DFT results

The (010) surface of Ge2SiN4 [P21/m] (7.6 Å film) was studied in PET-MAD-S 1.6 (machine-learned potential), where its E_surf equals 2.5 J/m^2.
The (100) surface plane of In3PAs2 [I-4m2, no. 119] (4.3 Å thick) was studied in PET-OMat-S (machine-learned potential), where its E_surf equals 0.4 J/m^2.
Within MACE-MPA-0 (machine-learned potential), the (11-20) surface plane of BAlAsSb [R3m, no. 160] (7.7 Å thick) is found to have an E_surf of 0.6 J/m^2.
Within PET-MAD-S 1.6 (machine-learned potential), the (001) surface of NbH [I4/mmm] (7.9 Å film) is found to have an E_surf of 2.6 J/m^2.
Within GGA-PBEsol, the (010) surface plane of ordered Hf0.5Zr0.5O2 [Pmmn, no. 59] (7.2 Å thick) (remark: doubtful: it includes the strain energy of another functional's geometry) is found to have an E_surf of 1.1 J/m^2.
The (100) surface plane of PdCu5 [C2/m, no. 12] (12.7 Å thick) was studied in PET-MAD-S 1.6 (machine-learned potential), where its E_surf equals 1.7 J/m^2.
Within PBEsol+D3(BJ)-ATM, the (11-20) surface of GaAl4PAs4 [R3m] (6.0 Å film) is found to have an E_surf of 1.1 J/m^2.
The (100) surface plane of ordered Hf0.5Ti0.5O2 [I-4m2, no. 119] (3.9 Å thick) was studied in MACE-MPA-0 (machine-learned potential), where its E_surf equals 0.6 J/m^2.